First-principles data

Task: estimate the PBEsol on HSE06 geometries result for the point defect C_O in α-Al₂O₃ (space group R-3c, No. 167) (+1 charge state, S = 1/2, symmetry close to C1) (remark: this charge is never the stable one).
Answer: net spin on all the Al atoms 0.11 electrons, net spin on all the C atoms 0.63 electrons and net spin on all the O atoms 0.26 electrons